DFT (r2SCAN) run on Zr2MoCu (space group P4/mmm, #123) finished: lattice parameter along the a axis = 3.371 Å, c-axis lattice parameter = 6.342 Å, crystal density = 7.879 g/cm^3, mean nearest-neighbour distance = 2.855 Å, min. internuclear distance = 2.848 Å